First-principles data

CaHfSiO5 in No. 15, B dopant on a Si site (B_Si), 1 in 4 by MGGAC → cell spin magnetic moment 1.001 μB, largest local magnetic moment (spin contribution) 0.669 μB